{"formula": "SnZr2(001) slab", "sg": "Pnma, No. 62", "case": "9.1 Å slab", "xc": "PBEsol", "surface formation energy [J m⁻²]": 1.9}
{"formula": "YBaNO(010) slab", "sg": "Pca21, No. 29", "case": "8.4 Å slab", "xc": "HSE06", "surface formation energy [J m⁻²]": 0.4}
{"formula": "CuAg4(001) slab", "sg": "P4/nmm, No. 129", "case": "19.1 Å slab", "xc": "r²SCAN+D3(BJ)", "surface formation energy [J m⁻²]": 1.4}
{"formula": "Ti5In6", "sg": "Immm", "case": "(001) surface, 13.2 Å film", "xc": "r2SCAN", "surface formation energy [J m⁻²]": 1.4}
{"formula": "VLuO3 perovskite(001) slab", "case": "10.3 Å slab", "xc": "CHGNet 0.3.0 (machine-learned potential)", "surface formation energy [J m⁻²]": 1.0}
{"formula": "Au6AgSn8", "sg": "R-3", "case": "(10-11) surface, 13.1 Å film", "xc": "HISS", "remark": "doubtful: it includes the strain energy of another functional's geometry", "surface formation energy [J m⁻²]": 0.5}
{"formula": "Ti4Ru5Ge", "sg": "P4/mmm", "case": "(110) surface, 8.6 Å film", "xc": "MACE-MPA-0 (machine-learned potential)", "surface formation energy [J m⁻²]": 2.2}
{"formula": "CuRu6Ta5(001) slab", "sg": "Immm, No. 71", "case": "19.7 Å slab", "xc": "PET-OMat-S (machine-learned potential)", "surface formation energy [J m⁻²]": 2.3}